Calculated properties

When nickel manganese fluoride (Ni₄Mn₅F₁₈) in P321 is calculated with HSE06, the net magnetic moment is 0.63 μB per atom.
When sodium manganese fluoride (NaMnF₄) in P1̄ is calculated with PBE, the net magnetic moment is 0.67 μB per atom.
When Mg₃SiSe₄Cl₂ in Pnma is calculated with r2SCAN, the net magnetic moment is 0.00 μB per atom.
We ran r2SCAN on intermetallic Ca₄PrPd₂Cd₃ in P4/mmm (remark: 4f moments left out; the magnetic order is undecided) and found that its net magnetic moment is 0.03 μB per atom.